First-principles data

Li2FeSiO4 in I212121 by r2SCAN+U => maximum local moment m_max 3.34 Bohr magnetons, saturation magnetisation μ_0M_s 0.00 T, energy by which FM order is favored over the best competing order -3 meV per magnetic atom
CsEuNb2O7 in Pmm2 by DFT-r2SCAN => maximum local moment m_max 6.15 Bohr magnetons, saturation magnetisation μ_0M_s 0.41 T, absolute spin polarisation at the Fermi level 100 %, energy by which FM order is favored over the best competing order 11 meV per magnetic atom
Pd3Mn13Ba8O40 in P2/m by r2SCAN+U (remark: the magnetic order is undecided) => maximum local moment m_max 2.70 Bohr magnetons, saturation magnetisation μ_0M_s 0.21 T, energy by which FM order is favored over the best competing order -33 meV per magnetic atom
WMnLiCl6 in P312 by r2SCAN+U => maximum local moment m_max 4.52 Bohr magnetons, saturation magnetisation μ_0M_s 0.12 T, energy by which FM order is favored over the best competing order -27 meV per magnetic atom
MnCoCuF6 in P4_2nm by r2SCAN+U => maximum local moment m_max 4.16 Bohr magnetons, saturation magnetisation μ_0M_s 0.00 T, energy by which FM order is favored over the best competing order -40 meV per magnetic atom
TcMoCl7 in C2/m by r2SCAN+rVV10 => maximum local moment m_max 1.87 Bohr magnetons, saturation magnetisation μ_0M_s 0.00 T
CoBaF4 in Cmc2_1 by r2SCAN+U => maximum local moment m_max 2.61 Bohr magnetons, saturation magnetisation μ_0M_s 0.00 T, energy by which FM order is favored over the best competing order -21 meV per magnetic atom [experimental value: ordered moment 3.4 μB (for Co, 4.7 K)]
CuVI3 in P63/m by DFT-r2SCAN => maximum local moment m_max 2.63 Bohr magnetons, saturation magnetisation μ_0M_s 0.00 T, energy by which FM order is favored over the best competing order -63 meV per magnetic atom
WFe2O6 in I4_122 by DFT-PBE => maximum local moment m_max 3.04 Bohr magnetons, saturation magnetisation μ_0M_s 0.00 T, energy by which FM order is favored over the best competing order -477 meV per magnetic atom
OsScBa2O6 in P4/mmm by DFT-r2SCAN => maximum local moment m_max 1.21 Bohr magnetons, saturation magnetisation μ_0M_s 0.00 T, energy by which FM order is favored over the best competing order -188.5 meV per magnetic atom
Ti2ScSe4 in C2/m by DFT-r2SCAN => maximum local moment m_max 0.91 Bohr magnetons, saturation magnetisation μ_0M_s 0.18 T, absolute spin polarisation at the Fermi level 14 %, energy by which FM order is favored over the best competing order 5 meV per magnetic atom
EuHfP2 in R-3m by DFT-r2SCAN => maximum local moment m_max 6.63 Bohr magnetons, saturation magnetisation μ_0M_s 0.00 T, absolute spin polarisation at the Fermi level 0.0 %, energy by which FM order is favored over the best competing order -7 meV per magnetic atom
CoCs2O3 in Cmcm by DFT-r2SCAN => maximum local moment m_max 2.75 Bohr magnetons, saturation magnetisation μ_0M_s 0.00 T, energy by which FM order is favored over the best competing order -361 meV per magnetic atom
NiFeSi2 in R3 by DFT-r2SCAN => maximum local moment m_max 0.40 Bohr magnetons, saturation magnetisation μ_0M_s 0.00 T, absolute spin polarisation at the Fermi level 0.0 %, energy by which FM order is favored over the best competing order -1 meV per magnetic atom
InPt2Eu2 in C2/c by DFT-r2SCAN => maximum local moment m_max 6.78 Bohr magnetons, saturation magnetisation μ_0M_s 1.37 T, absolute spin polarisation at the Fermi level 53 %, energy by which FM order is favored over the best competing order 12 meV per magnetic atom
Ca2VO4 in Cmce by DFT-r2SCAN (remark: the magnetic order is undecided) => maximum local moment m_max 0.76 Bohr magnetons, saturation magnetisation μ_0M_s 0.14 T, absolute spin polarisation at the Fermi level 100 %, energy by which FM order is favored over the best competing order 0.0 meV per magnetic atom